{"compound": "C at the Rh Σ3 (112)[11̄0] symmetric tilt GB (fcc)", "system": "1 solute atom per 0.71 nm²", "method": "r²SCAN", "remark": "this method missed its lab check", "segregation energy from an interstitial site in bulk Rh (negative if bound) (most stable site) [eV]": -0.46}